Within DFT-PBEsol, OII-TiO2 (temperature: 300) is found to have a κ_L in the highest-conductivity direction (BTE, PBEsol, 300 K) of 6.76 W m-1 K-1, an average κ_L at room temperature without isotope scattering (PBEsol, phonon BTE) of 5.96 W m-1 K-1, a τ_4ph⁻¹/τ_tot⁻¹ of heat-carrying modes (300 K, BTE, PBEsol) of 13.0 %, a phonon mean free path at 50% cumulative lattice thermal conductivity at room temperature (BTE, PBEsol) of 4.0 nm, an a-axis lattice thermal conductivity at room temperature (BTE, PBEsol) of 6.76 W m-1 K-1 and a κ_L along b at room temperature (BTE, PBEsol) of 6.34 W m-1 K-1. As measured, TiO2 (tetragonal) has a thermal conductivity of 8.4 W/(m K) (single crystal, in the basal plane, 298 K).